Simulation summary

According to r2SCAN meta-GGA, the (0001) surface of Zr6CO [P-31c] (ending in 3 Zr over C) has a work function of 4.20 eV.

At the r2SCAN meta-GGA level, ordered Zr1.5Ti0.5Bi (001) [Immm, no. 71] (terminated by Zr over Bi) shows a work function of 3.21 eV.